Computed values

hydrogenated amorphous silicon nitride (SiN:H) with 20% H (modelled as Si44N62H26), reaction Si-H + HBr → Si-Br + H2 of one molecule with one Si-H bond, at one 1.48 Å bond picked as typical, with the attacked Si bonded to 1 H and 3 N, and the leaving H to 1 Si by rev-vdW-DF2 on r²SCAN+rVV10 geometries (remark: the same calculation in r2SCAN+rVV10 missed its lab check on reaction energies; the glass is a bond-switching model) → reaction energy (relative to the gas-phase molecule and pristine glass, by-product in the gas phase, negative if exothermic) -0.01 eV
transition state of the gas-phase oxidative addition Ir(MeCp) + NH3 → IrH(MeCp)(NH2), triplet path by ωB97X-D3(BJ) → r(N–H) for the bond being broken 1.40 angstrom, MBO of the breaking N–H bond 0.41, incipient Ir–N bond distance 2.02 angstrom, Mayer's bond order for the nascent iridium-nitrogen bond 0.72, incipient Ir–H bond distance 1.69 angstrom, Mayer's bond order for the nascent iridium-hydrogen bond 0.59
clean C54-TiSi2(001), surface Ti atom (bonded to 7 Si, and to Cl of the adsorbate; 0.1 Å above the adsorbate-free surface's top heavy atom) beside intact adsorbed AlCl3, coverage 0.64 per nm² by RPBE ΔSCF on r²SCAN+rVV10 geometries (remark: its lab check passed, but had no case like this; the thin slab distorts; the surface is metastable, as it has a lower form; its calibration, in a metal, may not carry over; at best metastable, as a reacted form is lower; a bond of the surface opens) → Fermi-referenced Ti 2p3/2 XPS binding energy calibrated to a single measured peak 454.02 eV
gaseous HfMeF⁺, doublet, cation of: fluoro(methyl)hafnium by ωB97X-D3(BJ) → E_ZPE 0.976 eV, min. harmonic vib. freq. 90 cm⁻¹, max. harmonic vib. freq. 3120 cm⁻¹
the gas-phase ion-pair formation e⁻ + P(SiH3)2 → P(SiH3)⁻ + SiH3⁺ + e⁻ by r²SCAN-D4//ωB97X-D3(BJ) (remark: not checked against measurements) → 0 K thermochemical threshold energy 9.50 eV
polar o-phase (Pca21) ZrO2 (011) film with 8 layers of metal ions and vacuum on both sides, polar axis c, with 3 NH3 taken up on each face per 38 Å² cell by r²SCAN+rVV10 (remark: not checked against measurements; it may have no barrier to the lower form; only metastable) → average bond length in cation layer 1 from the positive polar surface 2.125 angstrom, average bond length in cation layer 2 from the positive polar surface 2.159 angstrom, average bond length in cation layer 3 from the positive polar surface 2.127 angstrom, average bond length in cation layer 4 from the positive polar surface 2.133 angstrom, average bond length in cation layer 5 from the positive polar surface 2.131 angstrom, average bond length in cation layer 6 from the positive polar surface 2.137 angstrom
Zn_Ge substitutional impurity in free-standing monolayer GeSe with a puckered honeycomb lattice by r²SCAN+rVV10 + spin-orbit coupling (remark: such values missed their lab check) → (0/-1) charge transition level above the VBM 1.60 eV, (0/-1) charge transition level below the CBM -0.03 eV, defect level ε(0/-1) with respect to the vacuum level -3.37 eV
gas-phase dissociative ionization e⁻ + AlHPh → AlPh + H⁺ + 2 e⁻ by PBE0-D3(BJ)//ωB97X-D3(BJ) (remark: not checked against measurements) → 0 K thermochemical threshold energy 15.64 eV
amorphous phase of Si4O5N2, one HCl molecule, at one cell's bottleneck, in a ring of 6 Si, 1 N and 5 O atoms, centred 1.93 Å from the nearest atom of the undisturbed glass, closest contact H to O 2.25 Å by r²SCAN+rVV10 (remark: not checked against measurements; a learned potential made the glass; for the intact gas, which may also react with the glass) → ETS − E_gas for permeation (TS: highest point of the easiest path through the glass, gas: free-gas reference state) 2.34 eV, migration energy Em (deepest site to the peak of the lowest-barrier path across the glass) 2.81 eV, permeation-barrier zero-point correction ΔE_ZPE 0.08 eV
MoPt in Pmma, r2SCAN structure, axes b < a < c by LAK + Boltzmann transport with a constant mean free path (remark: the same calculation in r2SCAN missed its lab check; so anisotropic that a polycrystal's value can lie far from the mean) → 1/(e·abs(mean RH)) at 295 K 3.35 ×10²² cm⁻³, Hall mobility at 295 K normalized to a 1 nm mean free path 1.75 cm2/V·s
MeOH adsorbed on α-cristobalite SiO2(101) with 4.9 F per nm², coverage 0.61 per nm², intact by HSE06-D3//r²SCAN+rVV10 (remark: not checked against measurements) → adsorption energy E_ads (negative = exothermic) -0.37 eV
gallium arsenide GaAs in F-43m, Si on Ga's site at the Ga core of the 30° Shockley partial, Burgers vector 1/6⟨112⟩, line along ⟨110⟩, glide plane (111), core structure: glide set, with its core atoms paired along the line, one defect per 16.0 Å of line by r2SCAN (remark: this method missed its lab check in Si; includes the potential of a charged line, which depends on the cell) → binding energy to the dislocation in charge state +1 (positive = attractive) 0.64 eV
loss of Cl⁻ from gaseous MoO2HCl⁻ to give MoO2H by ωB97M-V//ωB97X-D3(BJ) (remark: not checked against measurements) → dissociation energy at 0 K 3.43 eV
Si in Fd-3m, Ga on Si's site at the 90° Shockley partial, Burgers vector 1/6⟨112⟩, line along ⟨110⟩, glide plane (111), core structure: glide set, with the single-period reconstruction, one defect per 15.4 Å of line by HSE06 on r²SCAN geometries (remark: the same calculation in r2SCAN missed its lab check) → dislocation binding energy for a Fermi level 0.1 eV above the valence band maximum, positive if attractive 0.47 eV, dislocation binding energy for a Fermi level 0.98 eV above the valence band maximum, positive if attractive 0.39 eV
bare Mo(110), Cl atom (bonded to Si) of intact adsorbed Si(nPr)Cl3, coverage 0.89 per nm² by r²SCAN ΔSCF on r²SCAN+rVV10 geometries (remark: not checked against measurements; at best metastable, as a reacted form is lower) → initial-state part of the Cl 2p3/2 shift (relative to Cl bonded to Si in gaseous Si(nPr)Cl3, after adding the adsorbate-free surface's work function) 1.16 eV
dissociation of MgClI into MgI and Cl in the gas phase by r²SCAN-D4//ωB97X-D3(BJ) (remark: not checked against measurements) → bond cleavage energy at 0 K 4.65 eV
a 4-atom Ta cluster on TiN(111), with a full layer of O in the places of the next N, unreacted with the surface by PBEsol (remark: the same calculation in r2SCAN+rVV10 missed its lab check; a much lower form may have been missed; a larger cell may hold a lower, longer shape; rests on an intact structure that is metastable against reacting with the surface; an idealized termination; the flat form isn't level) → energy of the heaped or upright form less the flat-lying form -0.68 eV
gaseous GeMe3Cl, name: chlorotrimethylgermane by r²SCAN-D4//ωB97X-D3(BJ) (remark: not checked against measurements) → VIE 9.79 eV, IE_ad 9.25 eV
amorphous InGaZnO_x (In/Ga/Zn molar ratio 4/2/3), Zn atom (neighbours O at 1.93, 1.95, 2.02 and 2.05 Å; nearest metal In at 3.04 Å; 2.35 Å from the defect) at interstitial H (charge +1; as a hydroxyl; nearest metals Zn at 2.4 Å, Zn at 2.5 Å, Ga at 2.6 Å, In at 2.7 Å and In at 2.8 Å) by HSE06 on r²SCAN geometries (remark: such values missed their lab check; a learned potential made the glass; the sign means little, as η is near 1) → QCC C_Q for Zn-67 19.2 MHz, EFG asymmetry parameter η 0.97
reaction Rh(EtCp)(cod)(g) + 9/4 CH3CH2OH(g) → Rh(s) + 9/4 CH2CO(g) + 15/2 C2H4(g), cod: 1,5-cyclooctadiene by RPBE//rev-vdW-DF2 (remark: this method missed its lab check, putting depositions too far uphill) → reaction energy (electronic) 5.38 eV, ΔG at 200 °C with each gas at 1 bar -0.86 eV, ΔG at 300 °C with each gas at 1 bar -2.00 eV, ΔG at 400 °C with each gas at 1 bar -3.12 eV
β-ZrF4(100) surface, ligand transfer F* + TiCl4 → Cl* + TiFCl3, which hands Cl to a top Zr atom (originally bonded to 6 F), 1.54 nm² cell by RPBE//r²SCAN+rVV10 (remark: not checked against measurements) → reactant adsorption energy before reaction (negative means binding) 0.77 eV, ΔEr from isolated reactants to desorbed products 0.13 eV, ΔE from separated reactants to adsorbed products, prior to desorption 1.01 eV, desorption energy of the volatile product -0.88 eV
solid Ga(C3H9As)Cl3 (C3H9As has SMILES C[As](C)C), molecular crystal, space group P21/m, 2 formula units per primitive cell by rev-vdW-DF2 (remark: this method missed its lab check on differences between like compounds; probably too high, as the crystal has no thermal expansion or disorder) → entropy of sublimation at 298 K and 1 bar 217 J/(mol K)
aq. reaction producing CH3COOH + Si(OH)(SiH3)2(OSiH3) from CH3C(O)OOH + Si(OH)(SiH3)3, undissociated molecules at 1 mol/L in pure water, no explicit solvent by LC-ωPBE-D3(BJ)/SMD//B3LYP-D4 (remark: checked against only a few measurements) → ΔG of reaction (25 °C) -510.2 kJ/mol
oxygen vacancy near the a-Al2O3/a-InGa3Zn2O8 interface, 0.4 Å into the amorphous Al2O3 from interface 2 by HSE06 (remark: one site in one model; shallow levels aren't counted; includes a wider rearrangement of the stack; a lower structure may be missing) → Fermi-level-independent charge state in the band gap of amorphous InGa3Zn2O8 2 e
pristine (100) surface of TiC, reaction HfCl4 → HfCl3* + Cl* at a full inhibitor layer of butanethiol (bound by BuSH → C4H9S* + H*; 2.5 per nm²), less one molecule per cell,, 1.21 nm² cell by r²SCAN+rVV10 → partial charge of the reacting Ti atom at the transition state from Bader analysis 1.78 e, partial charge of the reacting C atom at the transition state from Bader analysis -1.67 e, partial charge of the reacting Hf atom at the transition state from Bader analysis 2.22 e, partial charge of the reacting Cl atom at the transition state from Bader analysis -0.73 e
antipolar orthorhombic (Pbca) ZrO2 with La on 12.5% of the cation sites and compensating vacancies on 3.12% of the O sites, with the dopants filling adjacent cation planes in turn, normal to the polar phase's a axis, stress-free, Zr28La4O62 cell by PBEsol (remark: not checked against measurements) → computed electronic band gap (counting any defect levels) 3.6 eV
amorphous In-Ga oxide (In:Ga = 1:1), Ga atom (bonded to 4 O; 2.63 Å from the defect) at interstitial H (charge +1; as a hydroxyl; nearest metals Ga at 2.5 Å, Ga at 2.6 Å, In at 2.7 Å, In at 3.0 Å and In at 3.0 Å) by LAK on r²SCAN geometries (remark: such values missed their lab check; a learned potential made the glass) → ⁷¹Ga quadrupolar coupling constant C_Q 9.7 MHz
substitutional Ga on the Al site at the 180° domain wall lying in the (10-10) plane of wurtzite AlN, the zigzag inversion boundary IDB*, charge 0, one defect per 185 Å² of wall by r²SCAN+rVV10 → min. Ga bond length (most stable DW site) 1.93 angstrom, Ga Bader charge at the energetically favoured wall site 1.66 e, shortest Ga bond length in the preferred domain 1.94 angstrom, Bader charge of Ga in its preferred domain 1.66 e
a-Al2O3 with an areal fluorine density of 7.2×10¹⁴ cm⁻², reaction AlH2* + F* + SiH4(g) → AlH3* + SiH3F(g) at a top Al atom (originally bonded to 2 O and 2 F), 1.11 nm² cell by HSE06-D3(BJ)//r²SCAN+rVV10 (remark: not checked against measurements; a state may be metastable; one patch of a glass that a learned potential made; the surface is metastable, as it has a lower form) → ΔE of ligand uptake 1.35 eV
Ge dangling bond backed by two Si and one Ge near the interface of SiO2 on relaxed Si0.5Ge0.5(001), 0.9 Å into the Si0.5Ge0.5 from interface 1 by HSE06 (remark: one site in one model; this method failed its lab check on Si and SiC) → Hubbard U of the defect level, U_eff, with q = 0 as the middle charge state 0.71 eV
gaseous GaCl(NH3), name: amminechlorogallium by PBE0-D3(BJ)//ωB97X-D3(BJ) (remark: not checked against measurements; the ion is at best metastable) → VDE (fragmented anion, loosely held together) 0.55 eV
a-SiO2 on a-InGaZnO4, Zn atom (bonded to 4 O at 1.92 to 2.00 Å; 2.4 Å from the defect's centre; 0.4 Å into the amorphous InGaZnO4 from the interface) at an O vacancy with added 2 H (charge +2; 1.0 Å into the amorphous SiO2 from the interface) in a stack by r²SCAN ΔSCF on HSE06 geometries (remark: atoms' shifts narrowly missed their lab check; one small model of the interface; includes a wider rearrangement of the stack) → ΔBE(Zn 2p) vs. the interior mean of defect-free amorphous InGaZnO4 0.58 eV